native oxide of molybdenum, modeled as amorphous MoO3 with 4.1 OH per nm², reaction O-H* + Ru(tmm)(CO)3 → O-Ru(CO)3(tmm·H)* (Ru(tmm)(CO)3 = tricarbonyl(trimethylenemethane)ruthenium) at a full inhibitor layer of bis(dimethylamino)dimethylsilane (bound by SiMe2(NMe2)2 + H* → SiC4H12N* + C2H7N; 2.0 per nm²), less one molecule per cell,, 1.46 nm² supercell, gas pressure 10 Pa / transition-state theory on optB88-vdW//r2SCAN+rVV10 (remark: not checked against measurements; an unconfirmed saddle; one patch of a glass that a learned potential made; with estimated vibrations) / common logarithm of the net per-site reaction rate in s⁻¹ at 150 °C, competition from other reactions ignored: -4.2 / common logarithm of the net per-site reaction rate in s⁻¹ at 250 °C, competition from other reactions ignored: -3.6 / common logarithm of the net per-site reaction rate in s⁻¹ at 350 °C, competition from other reactions ignored: -3.3
clean TiN (100) facet, reaction Ru(tmm)(CO)3 → Ru(tmm)(CO)2* + CO* (Ru(tmm)(CO)3 = tricarbonyl(trimethylenemethane)ruthenium) at a full inhibitor layer of pinacolborane (bound by HBpin → HBpin*; 2.2 per nm²), 1.78 nm² supercell, gas pressure 10 Pa / transition-state theory on optB88-vdW//r2SCAN+rVV10 (remark: not checked against measurements; from a constrained structure, not a true saddle; the product can fall back, so it assumes a further step that takes 1 s; with estimated vibrations) / common logarithm of the net per-site reaction rate in s⁻¹ at 150 °C, competition from other reactions ignored: -18.5 / common logarithm of the net per-site reaction rate in s⁻¹ at 250 °C, competition from other reactions ignored: -17.5 / common logarithm of the net per-site reaction rate in s⁻¹ at 350 °C, competition from other reactions ignored: -16.9
amorphous SiO2 with 4.1 OH per nm², reaction O-[C3H9Si]* + LaCp3 → O-La(C5H5)2* + [C3H9Si]C5H5 (LaCp3 = tris(cyclopentadienyl)lanthanum) at a full inhibitor layer of (dimethylamino)trimethylsilane (bound by SiMe3(NMe2) + H* → SiC3H9* + C2H7N; 2.8 per nm²), less one molecule per cell,, 1.45 nm² cell, gas at 10 Pa / transition-state theory on rev-vdW-DF2//r2SCAN+rVV10 (remark: not checked against measurements; one patch of a glass that a learned potential made; the slab has a lower form; with estimated vibrations) / common logarithm of the net per-site reaction rate in s⁻¹ at 150 °C, competition from other reactions ignored: -29.3 / common logarithm of the net per-site reaction rate in s⁻¹ at 250 °C, competition from other reactions ignored: -24.1 / common logarithm of the net per-site reaction rate in s⁻¹ at 350 °C, competition from other reactions ignored: -20.6
clean Cu(111), reaction Ru(PhEt)(Et-chd) → RuC8H12* + C8H10* (Ru(PhEt)(Et-chd) = (1-ethyl-1,4-cyclohexadiene)(ethylbenzene)ruthenium), 1.48 nm² supercell, gas pressure 10 Pa / transition-state theory on optB88-vdW//r2SCAN+rVV10 (remark: r2SCAN+rVV10 missed its lab check on sticking probabilities; a by-product's leaving isn't counted; a structure isn't fully relaxed; an approximate top, which may be no true saddle; the product can fall back, so it assumes a further step that takes 1 s; with estimated vibrations) / common logarithm of the net per-site reaction rate in s⁻¹ at 150 °C, competition from other reactions ignored: 2.6 / common logarithm of the net per-site reaction rate in s⁻¹ at 250 °C, competition from other reactions ignored: 1.6 / common logarithm of the net per-site reaction rate in s⁻¹ at 350 °C, competition from other reactions ignored: -0.4 / common logarithm of the net per-site reaction rate in s⁻¹ at 450 °C, competition from other reactions ignored: -2.0
clean Ru(0001), reaction Ru(tmm)(CO)3 → Ru(tmm)(CO)2* + CO* (Ru(tmm)(CO)3 = tricarbonyl(trimethylenemethane)ruthenium) at a full inhibitor layer of 1,3-diisopropylimidazol-2-ylidene (bound by IiPr → C9H15N2* + ½ H2; 1.9 per nm²), 1.57 nm² supercell, gas pressure 10 Pa / transition-state theory on r2SCAN+rVV10 (remark: not checked against measurements; a higher saddle may lie on the way; a spectator ligand has slipped on or left its metal; from a constrained structure, not a true saddle; the inhibitors move aside, over an unknown barrier; the product can fall back, so it assumes a further step that takes 1 s; with estimated vibrations) / common logarithm of the net per-site reaction rate in s⁻¹ at 150 °C, competition from other reactions ignored: -13.9 / common logarithm of the net per-site reaction rate in s⁻¹ at 250 °C, competition from other reactions ignored: -12.3 / common logarithm of the net per-site reaction rate in s⁻¹ at 350 °C, competition from other reactions ignored: -12.5
clean Mo(110), reaction [C4H11O3Si]H* + MoO2Cl2 → [C4H11O3Si]MoO2Cl* + HCl at a full inhibitor layer of butyltrihydroxysilane (bound by Si(nBu)(OH)3 → SiC4H11O3* + ½ H2; 5.2 per nm²), 1.54 nm² supercell, gas pressure 10 Pa / transition-state theory on optB88-vdW//r2SCAN+rVV10 (remark: not checked against measurements; from a constrained structure, not a true saddle; the adsorbed precursor is ionized, so this holds only at about one per cell; the reference layer relaxed to a lower form; the top may be a constrained point on the way into the layer; with estimated vibrations) / common logarithm of the net per-site reaction rate in s⁻¹ at 250 °C, competition from other reactions ignored: -6.7 / common logarithm of the net per-site reaction rate in s⁻¹ at 400 °C, competition from other reactions ignored: -5.4
clean W(110), reaction [C4H9S]* + Hf(OiPr)4 → OiPr* + [C4H9S]Hf(OiPr)3 (Hf(OiPr)4 = tetraisopropoxohafnium) at a full inhibitor layer of butanethiol (bound by BuSH → C4H9S* + ½ H2; 6.1 per nm²), 1.48 nm² supercell, gas pressure 10 Pa / transition-state theory on r2SCAN+rVV10 (remark: not checked against measurements; a surface atom is drawn up, over an unknown barrier; an inhibitor lifts off the surface, over an unknown barrier; from a constrained structure, not a true saddle; the final products' energy is unknown; with estimated vibrations) / common logarithm of the net per-site reaction rate in s⁻¹ at 150 °C, competition from other reactions ignored: -113.0 / common logarithm of the net per-site reaction rate in s⁻¹ at 250 °C, competition from other reactions ignored: -92.5 / common logarithm of the net per-site reaction rate in s⁻¹ at 350 °C, competition from other reactions ignored: -78.6
AlN(0001), with NH2 on three in four of the top Al atoms and NH3 on the rest, carrying the product of N-H* + Mo(NMe2)4 → N-Mo(NMe2)3* + HNMe2, reaction Mo(NMe2)3* + H2 → MoH(NMe2)2* + HNMe2, 1.00 nm² supercell, gas pressure 10 Pa / transition-state theory on HSE06-D3(BJ)//r2SCAN+rVV10 (remark: not checked against measurements; the polar slab has an unscreened field; the precursor's own reaction is doubtful; the reference surface relaxed to a lower form) / common logarithm of the net per-site reaction rate in s⁻¹ at 150 °C, competition from other reactions ignored: -11.5 / common logarithm of the net per-site reaction rate in s⁻¹ at 250 °C, competition from other reactions ignored: -8.9 / common logarithm of the net per-site reaction rate in s⁻¹ at 350 °C, competition from other reactions ignored: -7.0 / common logarithm of the net per-site reaction rate in s⁻¹ at 450 °C, competition from other reactions ignored: -5.7
a-HfO2 with an OH site density of 6.7 sites/nm², reaction O-H* + InCp → O-In* + CpH (InCp = (cyclopentadienyl)indium) at a full inhibitor layer of (dimethylamino)trimethylsilane (bound by SiMe3(NMe2) + H* → SiC3H9* + C2H7N; 2.5 per nm²), 1.19 nm² supercell, gas pressure 10 Pa / transition-state theory on HSE06-D3(BJ)//r2SCAN+rVV10 (remark: not checked against measurements; one patch of a glass that a learned potential made; with estimated vibrations) / common logarithm of the net per-site reaction rate in s⁻¹ at 150 °C, competition from other reactions ignored: -3.9 / common logarithm of the net per-site reaction rate in s⁻¹ at 250 °C, competition from other reactions ignored: -3.1 / common logarithm of the net per-site reaction rate in s⁻¹ at 350 °C, competition from other reactions ignored: -2.5
Ge(100) (2×1) reconstructed surface with every dimer atom capped by one H, reaction aniline → NHPh* + H* (by N-H scission), 1.28 nm² supercell, gas pressure 10 Pa / transition-state theory on rev-vdW-DF2//r2SCAN+rVV10 (remark: this method missed its lab check on sticking probabilities; the product can fall back, so it assumes a further step that takes 1 s) / common logarithm of the net per-site reaction rate in s⁻¹ at 150 °C, competition from other reactions ignored: -14.3 / common logarithm of the net per-site reaction rate in s⁻¹ at 250 °C, competition from other reactions ignored: -14.2 / common logarithm of the net per-site reaction rate in s⁻¹ at 350 °C, competition from other reactions ignored: -14.0 / common logarithm of the net per-site reaction rate in s⁻¹ at 450 °C, competition from other reactions ignored: -14.0
amorphous TiO2 surface with an OH density of 4.1 nm⁻² and chemisorbed O-Ru(EtCp)* formed when Ru(EtCp)(NC4H4) reacts at O-H* and releases pyrrole, reaction Ru(EtCp)* + H2 → RuH(EtCp)* + H* (with that H on an atom that held the fragment), 1.46 nm² supercell, gas pressure 10 Pa / transition-state theory on optB88-vdW//r2SCAN+rVV10 (remark: not checked against measurements; one patch of a glass that a learned potential made; the path runs on past a lower product; the product can fall back, so it assumes a further step that takes 1 s; with estimated vibrations) / common logarithm of the net per-site reaction rate in s⁻¹ at 150 °C, competition from other reactions ignored: -21.9 / common logarithm of the net per-site reaction rate in s⁻¹ at 250 °C, competition from other reactions ignored: -19.7 / common logarithm of the net per-site reaction rate in s⁻¹ at 350 °C, competition from other reactions ignored: -18.1 / common logarithm of the net per-site reaction rate in s⁻¹ at 450 °C, competition from other reactions ignored: -17.0
Si0.5Ge0.5(100):OH,H with OH on Si and H on Ge in each dimer, alternating sides along the row, reaction Ge-H* + Ru(EtCp)2 → Ge-Ru(EtCp)* + EtCpH (Ru(EtCp)2 = bis(ethylcyclopentadienyl)ruthenium) at a full inhibitor layer of (dimethylamino)trimethylsilane (bound by SiMe3(NMe2) + H* → SiC3H9* + C2H7N; 3.3 per nm²), 1.22 nm² supercell, gas pressure 10 Pa / transition-state theory on r2SCAN+rVV10 (remark: not checked against measurements; a structure isn't fully relaxed; from a constrained structure, not a true saddle; one random arrangement of the alloy; the final products' energy is unknown; with estimated vibrations) / common logarithm of the net per-site reaction rate in s⁻¹ at 150 °C, competition from other reactions ignored: -74.4 / common logarithm of the net per-site reaction rate in s⁻¹ at 250 °C, competition from other reactions ignored: -60.3 / common logarithm of the net per-site reaction rate in s⁻¹ at 350 °C, competition from other reactions ignored: -50.8
β-Si3N4(0001) with Si-H and NH surface densities of 6.0 and 6.0 nm⁻², reaction N-H* + Ru(EtCp)2 → N-Ru(EtCp)* + EtCpH (Ru(EtCp)2 = bis(ethylcyclopentadienyl)ruthenium), 1.50 nm² supercell, gas pressure 10 Pa / transition-state theory on rev-vdW-DF2//r2SCAN+rVV10 (remark: this method missed its lab check on sticking probabilities; other bonds change too; with estimated vibrations) / common logarithm of the net per-site reaction rate in s⁻¹ at 150 °C, competition from other reactions ignored: -28.3 / common logarithm of the net per-site reaction rate in s⁻¹ at 250 °C, competition from other reactions ignored: -23.1 / common logarithm of the net per-site reaction rate in s⁻¹ at 350 °C, competition from other reactions ignored: -19.5 / common logarithm of the net per-site reaction rate in s⁻¹ at 450 °C, competition from other reactions ignored: -16.9
bare WC(0001), ending in W, reaction [C4H12NSi]* + Hf(NMe2)4 → NMe2* + [C4H12NSi]Hf(NMe2)3* (Hf(NMe2)4 = tetrakis(dimethylamido)hafnium) at a full inhibitor layer of (dimethylamino)trimethylsilane (bound by SiMe3(NMe2) → SiC4H12N* + CH3*; 1.1 per nm²), 0.88 nm² cell, gas at 10 Pa / transition-state theory on optB88-vdW//r2SCAN+rVV10 (remark: not checked against measurements; from a constrained structure, not a true saddle; the final products' energy is unknown; with estimated vibrations) / common logarithm of the net per-site reaction rate in s⁻¹ at 150 °C, competition from other reactions ignored: -34.9 / common logarithm of the net per-site reaction rate in s⁻¹ at 250 °C, competition from other reactions ignored: -29.6 / common logarithm of the net per-site reaction rate in s⁻¹ at 350 °C, competition from other reactions ignored: -25.9
bare Co(0001), reaction Hf(NMe2)4 → C8H23HfN4* + H* (by C-H scission; Hf(NMe2)4 = tetrakis(dimethylamido)hafnium) at a full inhibitor layer of butanal (bound by butanal → C4H7O* + ½ H2; 6.1 per nm²), 1.47 nm² cell, gas at 10 Pa / transition-state theory on rev-vdW-DF2//r2SCAN+rVV10 (remark: not checked against measurements; a structure isn't fully relaxed; from a constrained structure, not a true saddle; the final products' energy is unknown; the inhibitors move aside, over an unknown barrier; with estimated vibrations) / common logarithm of the net per-site reaction rate in s⁻¹ at 150 °C, competition from other reactions ignored: -64.4 / common logarithm of the net per-site reaction rate in s⁻¹ at 250 °C, competition from other reactions ignored: -53.1 / common logarithm of the net per-site reaction rate in s⁻¹ at 350 °C, competition from other reactions ignored: -45.5
hydroxylated wurtzite ZnO(0001), with 5.6 bridging OH per nm², reaction Hf(NMe2)4 → Hf(NMe2)3* + NMe2* (Hf(NMe2)4 = tetrakis(dimethylamido)hafnium) at a full inhibitor layer of (dimethylamino)trimethylsilane (bound by SiMe3(NMe2) + H* → SiC3H9* + C2H7N; 2.8 per nm²), less one molecule per cell,, 1.44 nm² cell, gas at 10 Pa / transition-state theory on HSE06-D3(BJ)//r2SCAN+rVV10 (remark: not checked against measurements; a lower path may exist; a surface atom is drawn up, over an unknown barrier; from a constrained structure, not a true saddle; other bonds change too; the polar slab has an unscreened field; the top may be a constrained point on the way into the layer; with estimated vibrations) / common logarithm of the net per-site reaction rate in s⁻¹ at 150 °C, competition from other reactions ignored: -6.6 / common logarithm of the net per-site reaction rate in s⁻¹ at 250 °C, competition from other reactions ignored: -5.7 / common logarithm of the net per-site reaction rate in s⁻¹ at 350 °C, competition from other reactions ignored: -6.0
native cobalt oxide, modelled as wurtzite CoO(0001) with 5.7 bridging OH/nm², reaction Ru(tmm)(CO)3 → Ru(tmm)(CO)2* + CO (Ru(tmm)(CO)3 = tricarbonyl(trimethylenemethane)ruthenium) at a full inhibitor layer of ethanol (bound by EtOH + OH* → C2H5O* + H2O; 5.7 per nm²), less one molecule per cell,, 1.40 nm² supercell, gas pressure 10 Pa / transition-state theory on HSE06-D3(BJ)//r2SCAN+rVV10 (remark: not checked against measurements; from a constrained structure, not a true saddle; with estimated vibrations) / common logarithm of the net per-site reaction rate in s⁻¹ at 150 °C, competition from other reactions ignored: -28.5 / common logarithm of the net per-site reaction rate in s⁻¹ at 250 °C, competition from other reactions ignored: -23.2 / common logarithm of the net per-site reaction rate in s⁻¹ at 350 °C, competition from other reactions ignored: -19.5
hydroxylated m-ZrO2(-111) with 4.5 bridging OH/nm², reaction O-H* + Ru(cymene)(chd) → O-Ru(chd)(cymene·H)* (Ru(cymene)(chd) = (1,3-cyclohexadiene)(p-cymene)ruthenium), 1.33 nm² supercell, gas pressure 10 Pa / transition-state theory on rev-vdW-DF2//r2SCAN+rVV10 (remark: this method missed its lab check on sticking probabilities; a lower path may exist; the product can fall back, so it assumes a further step that takes 1 s; with estimated vibrations) / common logarithm of the net per-site reaction rate in s⁻¹ at 150 °C, competition from other reactions ignored: -20.6 / common logarithm of the net per-site reaction rate in s⁻¹ at 250 °C, competition from other reactions ignored: -19.6 / common logarithm of the net per-site reaction rate in s⁻¹ at 350 °C, competition from other reactions ignored: -18.9 / common logarithm of the net per-site reaction rate in s⁻¹ at 450 °C, competition from other reactions ignored: -18.4
a-InGaZnO4 with an OH site density of 6.9 sites/nm², reaction HfCp(NMe2)3 → Hf(C5H5)(NMe2)2* + NMe2* (with further changes of bonds; HfCp(NMe2)3 = (cyclopentadienyl)tris(dimethylamido)hafnium), 1.16 nm² supercell, gas pressure 10 Pa / transition-state theory on optB88-vdW//r2SCAN+rVV10 (remark: r2SCAN+rVV10 missed its lab check on sticking probabilities; a lower path may exist; crowded by its periodic images; one patch of a glass that a learned potential made; other bonds change too; the product can fall back, so it assumes a further step that takes 1 s; the slab has a lower form; with estimated vibrations) / common logarithm of the net per-site reaction rate in s⁻¹ at 150 °C, competition from other reactions ignored: -9.8 / common logarithm of the net per-site reaction rate in s⁻¹ at 250 °C, competition from other reactions ignored: -7.8 / common logarithm of the net per-site reaction rate in s⁻¹ at 350 °C, competition from other reactions ignored: -6.6 / common logarithm of the net per-site reaction rate in s⁻¹ at 450 °C, competition from other reactions ignored: -7.3
a-Si2N2O surface with 1.7 NH2 nm⁻², 3.4 OH nm⁻² and 3.4 NH nm⁻², reaction O-H* + Ru(EtCp)2 → O-Ru(EtCp)* + EtCpH (Ru(EtCp)2 = bis(ethylcyclopentadienyl)ruthenium) at a full inhibitor layer of (dimethylamino)trimethylsilane (bound by SiMe3(NMe2) + H* → SiC3H9* + C2H7N; 2.5 per nm²), less one molecule per cell,, 1.18 nm² supercell, gas pressure 10 Pa / transition-state theory on r2SCAN+rVV10 (remark: not checked against measurements; its edge-sharing tetrahedra may be unusually reactive; one patch of a glass that a learned potential made; the slab has a lower form; with estimated vibrations) / common logarithm of the net per-site reaction rate in s⁻¹ at 150 °C, competition from other reactions ignored: -24.8 / common logarithm of the net per-site reaction rate in s⁻¹ at 250 °C, competition from other reactions ignored: -20.4 / common logarithm of the net per-site reaction rate in s⁻¹ at 350 °C, competition from other reactions ignored: -17.3
a-Al2O3 with an OH site density of 7.2 sites/nm², reaction [C6H6N]* + ZnEt2 → Et* + [C6H6N]ZnEt (ZnEt2 = diethylzinc) at a full inhibitor layer of aniline (bound by aniline + OH* → C6H6N* + H2O; 4.5 per nm²), 1.11 nm² supercell, gas pressure 10 Pa / transition-state theory on r2SCAN+rVV10 (remark: not checked against measurements; a higher saddle may lie on the way; one patch of a glass that a learned potential made; the slab has a lower form; with estimated vibrations) / common logarithm of the net per-site reaction rate in s⁻¹ at 150 °C, competition from other reactions ignored: -25.7 / common logarithm of the net per-site reaction rate in s⁻¹ at 250 °C, competition from other reactions ignored: -21.1 / common logarithm of the net per-site reaction rate in s⁻¹ at 350 °C, competition from other reactions ignored: -17.9